First-principles data

[AM05] PtCu intermetallic, (11-20) slab, ≈10-Å-thick layer, film plane {110} in the underlying cubic frame, outermost Cu exchanged for Ag: work function Φ = 4.52 eV
[r2SCAN+rVV10] ordered PtGe0.5Si0.5(100) surface [Pmma], d_slab = 7.4 Å (remark: doubtful): work function Φ = 5.06 eV
[PBEsol] PtNiGe2, (010) film, about 11 Å thick (on the ordered crystal's own axes), with Al for the outermost Ge: work function Φ = 4.18 eV
[PW91] titanium carbide TiC, (001) slab, ca. 9 Å thick: work function Φ = 4.48 eV
[PBE] titanium selenide TiSe [Pnma], (001) slab, d_slab = 12.5 Å: work function Φ = 3.97 eV
[r2SCAN] tantalum boride TaB, (001) slab, thickness of about 8 Å, with substitution of the outermost Ta by W: work function Φ = 4.09 eV
[PBEsol] FeSeS(100) surface [Pmn21], d_slab = 3.5 Å (remark: doubtful): work function Φ = 5.16 eV
[r2SCAN] NbWS3Se, 2D form: work function Φ = 6.03 eV
[PBEsol] Ta2O5, (010) film, about 13 Å thick, with Se for the outermost O: work function Φ = 4.40 eV
[PBEsol] rock-salt InN [Fm-3m], (001) surface, 11.6 Å film: work function Φ = 4.31 eV
[PBE] fcc Sn(110) surface, d_slab = 3.4 Å: work function Φ = 4.05 eV; vs experiment: Sn (β (white), I41/amd): work function 4.42 eV (photoelectric)
[vdW-DF-cx] RuCoNi intermetallic [P3m1], (11-20) slab, d_slab = 6.4 Å: work function Φ = 4.24 eV